Simulation summary

HISS predicts that the (010) surface of Nb2WMo3 (Cmmm) (20.2 Å film) (remark: doubtful: it includes the strain energy of another functional's geometry) has a surface energy σ of 3.37 J/m^2.

r²SCAN gives a Bi substitutional on Sn (Bi(Sn)) (site 4 of 6) in ordered Sn₀.₅Ge₀.₂₅Si₀.₂₅ (No. 6) (1/12 substitution) a ΔE_sub of 0.79 eV.

r2SCAN+D3(BJ) predicts that a sheet of ZrV2Te6 (C2/m) (2 layers) (remark: doubtful: the cells may differ in a second way, such as a distortion that only some of them made, so their differences needn't come from the stated change) has a magnetization M of 0.32 μB/atom.

DFT-LDA gives a freestanding sheet of AlPSiS (No. 156) (2 monolayers) a cleavage energy of 0.16 J/m^2.

HSE predicts that a (001)-oriented surface of CsLiPbSe₂ (No. 12) (9.8 Å thick film) has an E_vac − E_CBM of 1.98 eV.

DFT-LDA gives a (100)-oriented surface of AlZrTaO₆ (No. 102) (9.3 Å thick film) (remark: doubtful: it includes the strain energy of another functional's geometry) a surface energy σ of 1.62 J/m^2.

HSE06+D3(BJ) gives a Ta substitutional on Nb (Ta(Nb)) in Hf₂NbS₃Te₃ (No. 156) (1/4 substitution) a ΔE_sub of 0.09 eV.

DFT-LDA predicts that a Si substitutional on Ge (Si(Ge)) (site 2 of 3) in Y₂AgNi₃Ge₄ (No. 21) (1/12 substitution) (remark: doubtful: it includes the strain energy of another functional's geometry) has a ΔE_sub of -0.39 eV.

r²SCAN gives NaTi₇Al₄N₄ (No. 6) (close dopant pair) a closest separation of the Na atom pair of 2.990 Å.

r²SCAN predicts that Pt₅Ag₆ (No. 12) has a unit cell dimension a of 18.96 Å, a unit-cell edge length b of 2.802 Å, a c of 6.940 Å, a density of 15.08 g/cm3, a nearest-neighbor distance averaged over all atoms of 2.748 Å and a β (conventional cell) of 104.2 degrees.

GGA-PBEsol predicts that a (101)-oriented surface of Sc₅Si₃ (No. 140) (11.9 Å thick film) has a surface energy σ of 1.45 J/m^2.

MS-B86bl predicts that CuAl3 (R-3m) has a calculated energy gap of 0.00 eV.